Computed values

r²SCAN+rVV10//rev-vdW-DF2 gives the reaction Mo(N(CH3)2)4(g) + 0.3429 CH3CH2I(g) + 4/5 H2(g) → Mo(s) + 24/7 HN(CH3)2(g) + 0.3429 CH2CHI(g) + 2/7 C2H6(g) + 4/7 HCN(g) (remark: this method missed its lab check, putting depositions too far uphill) a ΔE_elec of reaction of -0.09 eV, a ΔG_rxn (200 °C, each gas at 1 bar) of -1.96 eV, a ΔG_rxn (300 °C, each gas at 1 bar) of -2.36 eV and a ΔG_rxn (400 °C, each gas at 1 bar) of -2.75 eV. optB88-vdW//rev-vdW-DF2 gives the reaction RuCp2(g) + 6 O3(g) → Ru(s) + 8 CO2(g) + 2 CO(g) + 5 H2(g) (remark: this method missed its lab check, putting depositions too far uphill) a ΔE_elec of reaction of -42.85 eV, a ΔG_rxn (200 °C, each gas at 1 bar) of -48.62 eV, a ΔG_rxn (300 °C, each gas at 1 bar) of -49.69 eV and a ΔG_rxn (400 °C, each gas at 1 bar) of -50.75 eV. optB88-vdW//rev-vdW-DF2 predicts that the reaction 1/2 [RhCl(PF3)2]2(g) + 1/6 B2H6(g) → Rh(s) + 1/3 BCl3(g) + 2 PF3(g) + 1/2 H2(g) (remark: this method missed its lab check, putting depositions too far uphill) has a ΔE_elec of reaction of 0.64 eV, a ΔG_rxn (200 °C, each gas at 1 bar) of -1.14 eV, a ΔG_rxn (300 °C, each gas at 1 bar) of -1.47 eV and a ΔG_rxn (400 °C, each gas at 1 bar) of -1.79 eV. RPBE//rev-vdW-DF2 predicts that the reaction IrCp(CO)2(g) + 25/4 O2(g) → Ir(s) + 5 CO2(g) + 2 CO(g) + 5/2 H2O(g) (remark: this method missed its lab check, putting depositions too far uphill) has a ΔE_elec of reaction of -24.68 eV, a ΔG_rxn (200 °C, each gas at 1 bar) of -25.94 eV, a ΔG_rxn (300 °C, each gas at 1 bar) of -26.22 eV and a ΔG_rxn (400 °C, each gas at 1 bar) of -26.50 eV. r²SCAN+rVV10//rev-vdW-DF2 predicts that the reaction Ti(N(CH3)2)3Cp(g) + 4 Al(CH3)3(g) + 9/2 H2(g) → Al3Ti(s) + AlCp(g) + 3 CH3NCH2(g) + 12 CH4(g) (remark: this method missed its lab check, putting depositions too far uphill) has a ΔE_elec of reaction of -2.93 eV, a ΔG_rxn (200 °C, each gas at 1 bar) of -5.67 eV, a ΔG_rxn (300 °C, each gas at 1 bar) of -6.33 eV and a ΔG_rxn (400 °C, each gas at 1 bar) of -6.95 eV. optB88-vdW//rev-vdW-DF2 gives the reaction Ni(PF3)4(g) + Si2Cl6(g) + 3 H2(g) → NiSi2(s) + 4 PF3(g) + 6 HCl(g) (remark: this method missed its lab check, putting depositions too far uphill) a ΔE_elec of reaction of 5.69 eV, a ΔG_rxn (200 °C, each gas at 1 bar) of 1.73 eV, a ΔG_rxn (300 °C, each gas at 1 bar) of 0.96 eV and a ΔG_rxn (400 °C, each gas at 1 bar) of 0.21 eV. rev-vdW-DF2 gives the reaction MoO2Br2(g) + 5/2 Si2H6(g) → MoSi2(s) + SiBr2(g) + 2 SiO(g) + 15/2 H2(g) (remark: this method missed its lab check, putting depositions too far uphill) a ΔE_elec of reaction of 0.94 eV, a ΔG_rxn (200 °C, each gas at 1 bar) of -3.21 eV, a ΔG_rxn (300 °C, each gas at 1 bar) of -4.00 eV and a ΔG_rxn (400 °C, each gas at 1 bar) of -4.78 eV. optB88-vdW//rev-vdW-DF2 gives the reaction Co(Me-amd)2(g) + 4 SiH3Cl(g) → CoSi2(s) + HMe-amd(g) + CH3NCNCH3(g) + 2 SiCl2(g) + 1/2 C2H4(g) + 6 H2(g) (HMe-amd: N,N'-dimethylacetamidine, Me-amd: N,N'-dimethylacetamidinate) (remark: this method missed its lab check, putting depositions too far uphill) a ΔE_elec of reaction of 1.67 eV, a ΔG_rxn (200 °C, each gas at 1 bar) of -1.86 eV, a ΔG_rxn (300 °C, each gas at 1 bar) of -2.52 eV and a ΔG_rxn (400 °C, each gas at 1 bar) of -3.18 eV.